Computed values

We ran hybrid DFT (HSE06) on indium incorporated on the hafnium sublattice in o-HfO<sub>2</sub> (No. 29) (charge 0, spin 1/2, about C1 symmetry, nucleus: O with 2 Hf at 2.04 to 2.14 Å, 1 O at 2.32 Å and 1 In at 2.47 Å, with the most spin) (remark: a lower, rearranged state exists; the electron may be partly the host's own) and found that its local p-channel spin population (PAW-sphere projection) is 0.456 electrons.
When F on O's site next to Ge on Zr's site in monoclinic ZrO2 (P21/c) (charge 0, spin 1/2, on the O site with 3 Zr at a mean 2.09 Å, about C1 symmetry, nucleus: O with 3 Zr at 2.12 to 2.24 Å and 1 Ge at 2.23 Å, 2.23 Å from the atom with the most spin) is calculated with hybrid DFT (HSE06) (remark: this charge is never the stable one), the local p-channel spin population (PAW-sphere projection) is 0.076 electrons.